DFT results

compound & symmetry & system & method & result & experiment \\
\hline
Zn₂SnO₄ & R-3, rhombohedral & - & an independent-particle absorption spectrum (r²SCAN, shifted to HSE06's gap) & calculated absorption onset offset E_onset − E_g 0.35 eV; birefringence at 589 nm 0.023; RI at 589 nm 1.94 & Zn2SnO4 (Fd-3m): refractive index 2 \\
scheelite-type LiYMo₂O₈ & I-4, tetragonal & - & an independent-particle absorption spectrum (r²SCAN, shifted to HSE06's gap) & calculated absorption onset offset E_onset − E_g 0.11 eV; birefringence at 589 nm 0.078; RI at 589 nm 2.15 & - \\
CdBe4Te5 & I-4m2 & - & an independent-particle absorption spectrum (r²SCAN, shifted to HSE06's gap) & calculated absorption onset offset E_onset − E_g 0.90 eV; birefringence at 589 nm 0.062; RI at 589 nm 2.84 & - \\
Ba₄SbCl₅ & Immm, orthorhombic & gap: own, wavelength: 2000, thickness: 500 & DFT (r2SCAN) & calculated absorption onset offset E_onset − E_g 0.01 eV; calculated E_P at the smallest direct gap 1.20 eV; RI at 2000 nm 2.03; birefringence at 2000 nm 0.068 & - \\
AgZn2InTe4 & I-4 & - & an independent-particle absorption spectrum (r²SCAN, shifted to HSE06's gap) & calculated absorption onset offset E_onset − E_g 0.04 eV; birefringence at 589 nm 0.044; RI at 589 nm 3.21 & - \\
Ca₅Ga₂As₆ & Pbam, orthorhombic & - & an independent-particle absorption spectrum (r²SCAN, shifted to r²SCAN+rVV10's gap) & calculated absorption onset offset E_onset − E_g 0.67 eV & - \\
K₂AgRhCl₆ & P-3m1, trigonal & - & an independent-particle absorption spectrum (r²SCAN+rVV10, shifted to HSE06's gap) & calculated absorption onset offset E_onset − E_g 0.29 eV; birefringence at 589 nm 0.032; RI at 589 nm 1.90 & - \\
GdAl₂₂O₃₄ & P-1, triclinic & - & an independent-particle absorption spectrum (r²SCAN, shifted to HSE06's gap) & calculated absorption onset offset E_onset − E_g 0.13 eV; birefringence at 589 nm 0.086; RI at 589 nm 1.70 & - \\
Cu2HgGeSeS3 & Cm & gap: own, wavelength: 589, thickness: 500 & DFT (r2SCAN) & calculated absorption onset offset E_onset − E_g 0.02 eV; calculated E_P at the smallest direct gap 2.40 eV; RI at 589 nm 3.30; birefringence at 589 nm 0.149 & - \\
Gd₂Zr₂O₇ pyrochlore & - & gap: HSE06, wavelength: 589, thickness: 500 & an independent-particle absorption spectrum (r²SCAN, shifted to HSE06's gap) & calculated absorption onset offset E_onset − E_g 0.67 eV; RI at 589 nm 2.08; birefringence at 589 nm 0.000 & - \\
MgZn₂S₃ & Cmc2₁, orthorhombic & gap: G0W0, wavelength: 589, thickness: 500 & an independent-particle absorption spectrum (r²SCAN+rVV10, shifted to G0W0's gap) & calculated absorption onset offset E_onset − E_g 0.03 eV; RI at 589 nm 2.18; birefringence at 589 nm 0.017 & - \\
GePN3 & P21 & - & an independent-particle absorption spectrum (r²SCAN, shifted to HSE06's gap) & calculated absorption onset offset E_onset − E_g 0.06 eV; birefringence at 589 nm 0.109; RI at 589 nm 2.05 & - \\